Simulation summary

the gas-phase ion-pair formation e⁻ + Te(tBu)F → Te(tBu)⁺ + F⁻ + e⁻ was studied in B2GP-PLYP-D3(BJ)//ωB97X-D3(BJ) (remark: not checked against measurements), where its thermodynamic threshold (T = 0 K) equals 8.11 eV.

the gas-phase dissociative electron attachment e⁻ + BMe2(O2CH) → BMe(O2CH) + CH3⁻ was studied in CCSD(T)//ωB97X-D3(BJ) (remark: not checked against measurements), where its thermodynamic threshold (T = 0 K) equals 3.39 eV.